We ran DFT-r2SCAN on GdIO4Sb2 [P4/mmm, no. 123] and found that its magnetic moment is 0.0 μB per atom.

We ran DFT-r2SCAN on Zn3Ga [Pm-3m] and found that its magnetic moment is 0.0 μB per atom.

When B2 CdNd is calculated with DFT-r2SCAN (remark: 4f moments left out), the magnetic moment is 0.3 μB per atom.

When HfMg2O24S6Sn [R3, no. 146] is calculated with DFT-r2SCAN, the magnetic moment is 0.0 μB per atom.

When Ir17Mg36Mn [P4/mmm, no. 123] is calculated with DFT-r2SCAN, the magnetic moment is 0.0 μB per atom.

We ran r²SCAN+rVV10 on F3MgNa [Pnma, no. 62] and found that its magnetic moment is 0.0 μB per atom.

We ran DFT-HSE06 on ScCrTeO6 [P-31c] and found that its magnetic moment is 0.0 μB per atom.

When Mo6PrS8 [R-3, no. 148] is calculated with DFT-r2SCAN (remark: 4f moments left out), the magnetic moment is 0.0 μB per atom.